crystal; space group; functional; remark; E_f [eV per atom]
InCdRh2; P4/mmm, No. 123; PBEsol; -; -0.30
In2Ir2YMg; P-3m1, No. 164; r2SCAN; -; -0.49
Pt2Ru4WTa; C2/m, No. 12; LDA; -; -0.29
AlYZn4; P6/mmm; PBEsol; -; -0.29
Al4Co5Ge; P4/mmm, No. 123; LDA; doubtful: it includes the strain energy of another functional's geometry; -0.58
Fr3HBrCl; C2/m, No. 12; AM05; -; -1.20
Cu2LiTlBr4; I222, No. 23; MS2; doubtful: it includes the strain energy of another functional's geometry; -0.71
WMoTa2C2; P3m1, No. 156; LDA; doubtful: it includes the strain energy of another functional's geometry; -0.36
PdPtTa2; Cmmm, No. 65; BLYP; -; -0.45
Re4ZrHf; F-43m, No. 216; HSE06; -; -0.39
HgCdSeTe; Pm, No. 6; r2SCAN; -; -0.43
AlAgPtPd; I4/mmm, No. 139; r2SCAN+SOC; -; -0.66
AgLiY2Sr2Se6; Amm2, No. 38; r2SCAN+SOC; doubtful: it includes the strain energy of another functional's geometry; -1.92
NbBa2LiO6; Fm-3m, No. 225; r2SCAN; doubtful: a missing or small moment may come from starting with too little spin, or none; -2.51
MgZnTh2N4; Pmm2; HSE06; -; -1.10
Lu3S2; R-3m; PET-OMat-S (machine-learned potential); -; -1.52
LiCsSeO4; F-43m, No. 216; RPA@r2SCAN; -; -1.63
Ag2AuCo; R3m, No. 160; MACE-MPA-0 (machine-learned potential); -; 0.22
GaAg3Ca; I4mm, No. 107; PET-OMat-S (machine-learned potential); -; -0.23
HgKCsSe2; I-4m2, No. 119; RPA@r2SCAN; -; -0.82
TaNbCN; P31m, No. 157; HSE06; doubtful: it includes the strain energy of another functional's geometry; -0.79
FePd3Mn4; P4/mmm, No. 123; PET-OMat-S (machine-learned potential); -; -0.10
InGeSb; P2_13, No. 198; PET-OMAD-S (machine-learned potential); -; 0.20
ZnGa2Se2Te2; P1; r2SCAN; -; -0.61